| crystal | symmetry | case | functional | remark | result |
|---|---|---|---|---|---|
| zirconium orthosilicate (ZrSiO<sub>4</sub>) | I4<sub>1</sub>/amd, no. 141 | F substitutional on O paired with a P substitutional on Si, charge -1, spin 1/2, about C1 symmetry, nucleus: F with 2 Zr at 2.10 to 2.18 Å, 3 O at 2.32 to 2.40 Å and 1 P at 2.40 Å, part of the defect, 2.18 Å from the atom with the most spin | DFT-HSE06 | this charge is never the stable one; in a test radical the isotropic part was over 25% off the all-electron value | a<sub>iso</sub>(¹⁹F) 13.8 MHz; ¹⁹F dipolar hyperfine coupling T (A∥ = A<sub>iso</sub> + 2T) 36.6 MHz |
| bixbyite yttrium(III) oxide | - | F substitutional on O paired with a F substitutional on O, charge +1, spin 1/2, about C1 symmetry, nucleus: F with 4 Y at 2.29 to 2.42 Å, part of the defect, 2.42 Å from the atom with the most spin | PBEsol on HSE06 geometries | this charge is never the stable one; in a test radical the isotropic part was over 25% off the all-electron value | a<sub>iso</sub>(¹⁹F) 192 MHz; ¹⁹F dipolar hyperfine coupling T (A∥ = A<sub>iso</sub> + 2T) 22.3 MHz |
| hafnium orthosilicate (HfSiO<sub>4</sub>) | I4<sub>1</sub>/amd, no. 141 | F substitutional on O paired with a N substitutional on O, charge +1, spin 1/2, about Cs symmetry, nucleus: F with 1 Si at 1.66 Å and 2 Hf at 2.31 to 2.61 Å, part of the defect, 2.58 Å from the atom with the most spin | r2SCAN on HSE06 geometries | in a test radical the isotropic part was over 25% off the all-electron value | a<sub>iso</sub>(¹⁹F) -18.2 MHz; ¹⁹F dipolar hyperfine coupling T (A∥ = A<sub>iso</sub> + 2T) 1.84 MHz |
| monoclinic zirconium oxide | P2<sub>1</sub>/c, no. 14 | Nb substitutional on Zr paired with F in an interstitial position, charge +1, spin 1/2, about C1 symmetry, nucleus: F with 2 O at 2.11 to 2.36 Å and 3 Zr at 2.25 to 2.44 Å, part of the defect, 2.11 Å from the atom with the most spin | DD-PBE0 on HSE06 geometries | a lower, rearranged state exists | a<sub>iso</sub>(¹⁹F) 300 MHz; ¹⁹F dipolar hyperfine coupling T (A∥ = A<sub>iso</sub> + 2T) 178 MHz; spin density integrated over the atom's Voronoi cell 0.090 electrons |
| alpha-quartz SiO2 | P3221 | F on O's site next to Zr on Si's site, charge 0, spin 1/2, about C1 symmetry, nucleus: F with 1 Si at 1.69 Å and 1 Zr at 2.24 Å, part of the defect, 2.24 Å from the atom with the most spin | DFT-HSE06 | this charge is never the stable one; in a test radical the isotropic part was over 25% off the all-electron value | a<sub>iso</sub>(¹⁹F) 527 MHz; ¹⁹F dipolar hyperfine coupling T (A∥ = A<sub>iso</sub> + 2T) 123 MHz |
| alpha-quartz germanium oxide | P3<sub>1</sub>21, no. 152 | F substitutional on O paired with a F substitutional on O, charge -1, spin 1/2, about C1 symmetry, nucleus: F with 1 Ge at 1.73 Å, part of the defect, 2.58 Å from the atom with the most spin | DD-PBE0 on HSE06 geometries | this charge is never the stable one | a<sub>iso</sub>(¹⁹F) 357 MHz; ¹⁹F dipolar hyperfine coupling T (A∥ = A<sub>iso</sub> + 2T) 30.9 MHz; spin density integrated over the atom's Voronoi cell 0.043 electrons |
| hexagonal lanthanum(III) oxide | P-3m1, no. 164 | F substitutional on O paired with a vacancy on the O sublattice, charge -1, spin 1, on the O site with 6 La at a mean 2.73 Å and the O site with 4 La at a mean 2.39 Å, about Cs symmetry, nucleus: F with 6 La at 2.67 to 2.95 Å and 3 O at 2.96 to 3.06 Å, part of the defect, 4.91 Å from the atom with the most spin | PBEsol on HSE06 geometries | in a test radical the isotropic part was over 25% off the all-electron value | a<sub>iso</sub>(¹⁹F) 16.2 MHz; ¹⁹F dipolar hyperfine coupling T (A∥ = A<sub>iso</sub> + 2T) 3.16 MHz |
| monoclinic hafnium dioxide | P2<sub>1</sub>/c, no. 14 | F substitutional on O paired with a Nb substitutional on Hf, charge -1, spin 1/2, on the O site with 3 Hf at a mean 2.08 Å, about C1 symmetry, nucleus: F with 2 Hf at 2.09 to 2.22 Å and 1 Nb at 2.24 Å, part of the defect, 2.24 Å from the atom with the most spin | r2SCAN on HSE06 geometries | this charge is never the stable one; in a test radical the isotropic part was over 25% off the all-electron value | a<sub>iso</sub>(¹⁹F) -14.4 MHz; ¹⁹F dipolar hyperfine coupling T (A∥ = A<sub>iso</sub> + 2T) -10.3 MHz |
| magnesia (MgO) | - | F substitutional on O paired with a N substitutional on O, charge +1, spin 1/2, about C2 symmetry, nucleus: F with 6 Mg at 2.17 to 2.25 Å, part of the defect, 2.98 Å from the atom with the most spin | PBEsol on HSE06 geometries | in a test radical the isotropic part was over 25% off the all-electron value | a<sub>iso</sub>(¹⁹F) -15.0 MHz; ¹⁹F dipolar hyperfine coupling T (A∥ = A<sub>iso</sub> + 2T) 0.82 MHz |
| 4H-silicon carbide | P6<sub>3</sub>mc, no. 186 | F substitutional on C paired with a vanadium substitutional on Si, 4H polytype, charge +3, spin 1/2, on the quasi-cubic site of C and the quasi-cubic site of Si, about C1 symmetry, nucleus: F with 1 Si at 1.82 Å, part of the defect, 2.82 Å from the atom with the most spin | r2SCAN on HSE06 geometries | rough, as it's sensitive to the k-mesh; in a test radical the isotropic part was over 25% off the all-electron value | a<sub>iso</sub>(¹⁹F) 10.0 MHz; ¹⁹F dipolar hyperfine coupling T (A∥ = A<sub>iso</sub> + 2T) 2.06 MHz |
| HfZrO4 | Pc | Al on Zr's site next to F on O's site, polar orthorhombic phase, Hf and Zr in alternate (001) planes, charge +1, spin 1/2, on the O site with 2 Hf and 1 Zr at a mean 2.11 Å, about C1 symmetry, nucleus: F with 2 Hf at 2.11 to 2.26 Å and 1 Al at 2.29 Å, part of the defect, 2.92 Å from the atom with the most spin | r2SCAN on HSE06 geometries | a lower, rearranged state exists; in a test radical the isotropic part was over 25% off the all-electron value | a<sub>iso</sub>(¹⁹F) -8.74 MHz; ¹⁹F dipolar hyperfine coupling T (A∥ = A<sub>iso</sub> + 2T) 1.68 MHz |
| c-indium sesquioxide | - | Zr substitutional on In paired with F in an interstitial position, charge +1, spin 1/2, on the In site with 6 O at a mean 2.19 Å, about C1 symmetry, nucleus: F with 1 Zr at 2.09 Å, 1 In at 2.17 Å and 1 O at 2.23 Å, part of the defect, 2.23 Å from the atom with the most spin | DD-PBE0 on HSE06 geometries | a lower, rearranged state exists | a<sub>iso</sub>(¹⁹F) 143 MHz; ¹⁹F dipolar hyperfine coupling T (A∥ = A<sub>iso</sub> + 2T) 144 MHz; spin density integrated over the atom's Voronoi cell 0.069 electrons |
| gallium(III) nitride (GaN) | - | Cd substitutional on Ga paired with a F substitutional on N, charge 0, spin 1/2, about C1 symmetry, nucleus: F with 2 Ga at 1.96 Å and 1 Cd at 2.36 Å, part of the defect, 2.48 Å from the atom with the most spin | DD-PBE0 on HSE06 geometries | this charge is never the stable one | a<sub>iso</sub>(¹⁹F) 1544 MHz; ¹⁹F dipolar hyperfine coupling T (A∥ = A<sub>iso</sub> + 2T) 85.8 MHz; spin density integrated over the atom's Voronoi cell 0.123 electrons |